{"formula": "a Ga vacancy with added H near the interface of amorphous Al2O3 on amorphous InGa3Zn2O8", "case": "2.2 Å into the amorphous InGa3Zn2O8 from interface 1", "xc": "DFT (r2SCAN)", "remark": "one site in one model; the defect moves or rebonds away from this site; not checked against measurements", "Eb (positive if bound) vs. interstitial H 5.5 Å into amorphous InGa3Zn2O8, EF at mid-gap of amorphous InGa3Zn2O8 [eV]": 0.63, "Eb (positive if bound) vs. interstitial H 5.5 Å into amorphous InGa3Zn2O8, EF at the conduction band minimum of amorphous InGa3Zn2O8 [eV]": 0.63}